DFT (PBEsol) run on Cs1 Te3 Th2 (P-3m1, #164) finished: shear modulus = 15 GPa, Young's modulus = 39 GPa